DFT results

At the DFT-r2SCAN level, ZnSc2Se4 (Fd-3m) shows a highest polar longitudinal frequency of 308 cm-1.
According to DFT-r2SCAN, Cu₂SiTe₂Se (Cmc2₁, no. 36) has a highest polar longitudinal frequency of 371 cm-1.
According to r²SCAN and r²SCAN+rVV10, grumiplucite (Bi₂HgS₄) (C2/m, no. 12) has a highest polar longitudinal frequency of 353 cm-1.
At the r²SCAN and HSE06 level, quadruple perovskite SrCu₃Sn₄O₁₂ shows a highest polar longitudinal frequency of 712 cm-1.
At the r²SCAN and HSE06 level, AlB₁₂C₂ (Cm, no. 8) shows a highest polar longitudinal frequency of 1185 cm-1.
At the DFT-r2SCAN level, CaSc2O4 (Cmcm) shows a highest polar longitudinal frequency of 714 cm-1.
At the DFT-r2SCAN level, CsLiSO₃·2H₂O (Cm, no. 8) shows a highest polar longitudinal frequency of 3465 cm-1.
At the r²SCAN and r²SCAN+rVV10 level, AlTe (P6₃/mmc, no. 194) shows a highest polar longitudinal frequency of 293 cm-1.
According to DFT-r2SCAN, ScNbSi2O8 (I-4m2) has a highest polar longitudinal frequency of 1115 cm-1.
At the DFT-r2SCAN level, ZrSnO₄ (Cmmm, no. 65) shows a highest polar longitudinal frequency of 751 cm-1.
At the r²SCAN and r²SCAN+rVV10 level, PdSiTe₃ (C2/m, no. 12) shows a highest polar longitudinal frequency of 389 cm-1.
At the DFT-r2SCAN level, Ca₃Ga₂N₄ (C2/m, no. 12) shows a highest polar longitudinal frequency of 706 cm-1.
According to r²SCAN and r²SCAN+rVV10, BaZnOTe (P63mc) has a highest polar longitudinal frequency of 579 cm-1.
At the r²SCAN+U and HSE06 level, Cs₂NaMnF₆ (C2/m, no. 12) shows a highest polar longitudinal frequency of 592 cm-1.
According to DFT-r2SCAN, BaGe(BO₃)₂ (R3̄, no. 148) has a highest polar longitudinal frequency of 1390 cm-1.
At the r²SCAN+U and HSE06 level, CaLaMo₂O₈ (I4̄, no. 82) shows a highest polar longitudinal frequency of 884 cm-1.
According to r²SCAN+U and HSE06, Cu2Fe2Ge4O13 (P21/m) has a highest polar longitudinal frequency of 1027 cm-1.
According to DFT-r2SCAN, MoO₃ (Pnma, no. 62) (remark: has imaginary modes) has a highest polar longitudinal frequency of 1019 cm-1.
According to DFT-r2SCAN, Ba₃P₄O₁₃ (P1̄, no. 2) has a highest polar longitudinal frequency of 1265 cm-1.
According to DFT-r2SCAN, Sc2O2S (P-3m1) has a highest polar longitudinal frequency of 627 cm-1.
According to r²SCAN and r²SCAN+rVV10, MgZnTeSe (R3m, no. 160) has a highest polar longitudinal frequency of 305 cm-1.
At the r²SCAN+U and HSE06 level, Mn(NO₃)₂ (Pa3̄, no. 205) shows a highest polar longitudinal frequency of 1476 cm-1.
According to DFT-r2SCAN, In₂O₃ (Pbcn, no. 60) has a highest polar longitudinal frequency of 608 cm-1.
According to r²SCAN and r²SCAN+rVV10, ZnGaAlTeSe₃ (P1, no. 1) has a highest polar longitudinal frequency of 378 cm-1.